diffusion of the Si vacancy along the Σ3 (112)[1-10] symmetric tilt grain boundary in fluorite CoSi2 was studied in RPBE (remark: not checked against measurements), where its segregation energy from the same defect in bulk CoSi2 (negative if bound) equals -0.64 eV.
diffusion of the interstitial H along the coincidence interface of Si-terminated CoSi2(111) with Ru(0001) (near-coincidence match 7:13, rotated through 5.2°, Ru layer strained in plane by 2% and 2%) was studied in DFT-PBEsol (remark: the same calculation in r2SCAN missed its lab check; an idealized interface), where its segregation energy from the same defect in bulk CoSi2 (negative if bound) equals -0.75 eV.